Computed values

formula; symmetry; system; method; remark; result
SiH3CH3 adsorbed on Si-terminated TaSi2(10-12) precovered with 6.5 I per nm²; -; 1.53 nm² cell; optB88-vdW//rev-vdW-DF2; "the same calculation in rev-vdW-DF2 missed its lab check on clean surfaces; the surface itself rearranges; an adsorbed state may be short-lived"; adsorption energy (negative if bound) -0.35 eV
baddeleyite (zirconium oxide); -; complex of a Ta-on-Zr substitution and a N-on-O substitution (TaZr–NO), charge +1, spin 1/2, on the O site with 3 Zr at a mean 2.09 Å, about C1 symmetry, nucleus: O with 1 Ta at 1.93 Å and 2 Zr at 2.17 to 2.24 Å, 2.67 Å from the atom with the most spin; HSE06 hybrid DFT; this charge is never the stable one; "isotropic ¹⁷O hyperfine coupling a -15.1 MHz; axial ¹⁷O hyperfine coupling b (A∥ = a + 2b) -9.86 MHz; quadrupole coupling eQVzz/h of ¹⁷O -1.54 MHz; field-gradient asymmetry η 0.68; net spin on the atom (in its Voronoi cell) 0.058 electrons; net s spin on the atom (in its PAW sphere) 0.002 electrons"
free-standing (100) slab of antipolar orthorhombic (Pbca) Hf0.5Zr0.5O2 with 6 cation layers; -; indices based on a 10.0 × 5.2 × 5.1 Å unit cell, layered Hf/Zr ordering, 2 adsorbed H2O per face, 27 Å² surface cell; LDA on r2SCAN+rVV10 geometries; "the same calculation in r2SCAN+rVV10 missed its lab check; the bare film is only metastable"; energy change from the bare film (per H2O taken up, negative if favorable) -2.061 eV
GaAs; F-43m; Zn on Ga's site at the As core of the Lomer edge dislocation, Burgers vector 1/2⟨110⟩, line along ⟨110⟩, glide plane (001), core structure: 5/7 ring, one defect per 16.0 Å of line; HSE06 on r2SCAN geometries; "not checked against measurements; the crystal between the cell's cores is strongly sheared"; "most stable charge state (at the core, Fermi level 47% of the way up the gap) -1 e; most stable charge state (in the bulk, Fermi level 47% of the way up the gap) -1 e"
Si–Ge bond cleavage in SiH(OH)2-GeH3 (SiGe cluster model) by HF2⁻ and NH4⁺ in aqueous solution; -; 3 more waters included explicitly, 1 mol dm⁻³ etchant with its components already associated, proceeds associatively; ωB97M-V/SMD//B3LYP-D4; "this method missed its lab check; ωB97M-V's barriers for Ge and SiGe are far above those from measured etch rates"; "gas-phase electronic part of the Gibbs energy barrier at 25 °C -14.9 kJ/mol; continuum solvation part of the Gibbs energy barrier at 25 °C -0.2 kJ/mol; zero-point part of the Gibbs energy barrier at 25 °C 12.2 kJ/mol; thermal enthalpy part of the Gibbs energy barrier at 25 °C -3.3 kJ/mol; entropic (-TΔS) part of the Gibbs energy barrier at 25 °C 58.8 kJ/mol"
near-interfacial (V_O + NH) defect in a-SiO2/a-InGaZnO4 heterostructure model 2; -; a-InGaZnO4 side of interface 1, d = 2.3 Å; HSE06 hybrid DFT; "one site in one model; shallow levels aren't counted; the passivant doesn't stay bonded at the defect; the defect moves or rebonds away from this site; includes a wider rearrangement of the stack; a more oxidized form may be more stable"; stable charge with the Fermi level at the VBM of amorphous InGaZnO4 6 e
wurtzite AlN; P63mc; Ir on Al's site, net spin 3 μB at charge -1 and 2 μB at charge -2; HISS; such values missed their lab check; emission width at 0 K (hole capture at charge -2) 0.45 eV
Cl adatom on W(211); -; -; transition-state theory on RPBE with PBEsol's prefactor; the same calculation in r2SCAN+rVV10 missed its lab check on barriers; "rate per path of hopping in the easiest direction (25 °C) 4.1e+06 s⁻¹; rate per path of hopping in the easiest direction (100 °C) 7e+07 s⁻¹; rate per path of hopping in the easiest direction (250 °C) 1.7e+09 s⁻¹; rate per path of hopping in the easiest direction (400 °C) 1e+10 s⁻¹"
rutile titania; -; Hg-on-Ti substitution (HgTi), spin state with total moment 0 μB for defect charge 0 and 1 μB for defect charge -1, metastable form of the defect at charge -1; HSE06 hybrid DFT; "one charge is never the lowest (negative U); depends on the cell's size"; "transition level above valence band (0/-1) 3.17 eV; transition level below conduction band (0/-1) 0.25 eV"
CH3CH2O on Ru(0001) with 1.3 hfac nm⁻² preadsorbed; -; 1.59 nm² cell, hfac: hexafluoroacetylacetonate; rev-vdW-DF2; "this method missed its lab check on clean surfaces; the clean surface's cell may differ in width"; change in adsorption energy from the clean surface (positive if weaker) -0.22 eV
titanium diboride; P6/mmm; N bound to the Ti vacancy, N coordinated by 2 B, vacancy formation energy included, N from NH3 releasing H2, removed Ti referenced to elemental Ti; r2SCAN+rVV10 on rescaled r2SCAN geometries; not checked against measurements; "solution energy (without zero-point energy) 8.97 eV; solution energy (with zero-point energy from r2SCAN) 8.54 eV"
rupture of the Al–O bond of Al(OH)2(H2O)-OAl(OH)2(H2O) (a molecular model of Al2O3) on attack by acetic acid in water; -; with 3 extra explicit water molecules and 1 M etchant, route where the new group first attaches to the metal; ωB97M-V/SMD//B3LYP-D4; "this method missed its lab check; the metal has fewer neighbors than in many solids, so may react far more easily than its film; the metal may hold too few waters; ωB97M-V's barriers on metals are below measured ones; forms with a further bridge, which can be much lower, were left out"; "gas-phase electronic part of the Gibbs energy barrier at 25 °C 57.2 kJ/mol; continuum solvation part of the Gibbs energy barrier at 25 °C -3.1 kJ/mol; zero-point part of the Gibbs energy barrier at 25 °C -1.9 kJ/mol; thermal enthalpy part of the Gibbs energy barrier at 25 °C -2.3 kJ/mol; entropic (-TΔS) part of the Gibbs energy barrier at 25 °C 5.0 kJ/mol"
vapor-phase abstraction reaction of Ta(CH3O)5 with hydrogen atoms producing Ta(CH3O)4(HCHO) and H2; -; -; PW6B95-D3(BJ)//ωB97X-D3(BJ); the same calculation in ωB97M-V missed its lab check on transition metals' reaction enthalpies; reaction enthalpy at 298 K -46.5 kJ/mol
AlAs (F-43m) with Cd on 3.12% of the Al sites (6.8×10²⁰ cm⁻³); -; periodic array of neutral dopants, at the undoped r2SCAN lattice, no spin-orbit coupling; TASK on r2SCAN geometries; the same calculation in HSE06 missed its lab check; "optical effective mass (undoped host with as many holes in rigid bands) 0.554 m_e; unscreened plasma energy (undoped host with as many holes in rigid bands) 1.30 eV"
(2×1) Ge(100) with Cl on every dimer atom, one each; -; etch step (*Ge)2(*GeCl)GeCl + F(g) → (*Ge)2GeClF + *GeCl• (F• breaking the Ge-Ge dimer bond), simulation cell with a 1.28 nm² cross-section parallel to the surface; r2SCAN+rVV10; "its electronic state is in doubt; the saddle covers only a later part of the step"; "Ge-F distance at the transition state (a bond that the reaction forms) 1.78 Å; Ge-Ge distance at the transition state (a bond that the reaction breaks) 2.76 Å; lower bound on the transition state's imaginary frequency 69 cm-1"
amorphous oxide of Ga and Zn in the atomic ratio 1:1; -; "Ga atom (bonded to 4 O; 3.20 Å from the defect) at interstitial H (charge -1; as H on metal; nearest metals Zn at 1.7 Å, Zn at 1.7 Å, Ga at 3.1 Å, Ga at 3.2 Å and Ga at 3.4 Å)"; r2SCAN meta-GGA; "such values missed their lab check; a learned potential made the glass; usually not the lowest form at this charge"; "quadrupole coupling C_Q of ⁷¹Ga 33.4 MHz; field-gradient asymmetry η 0.39"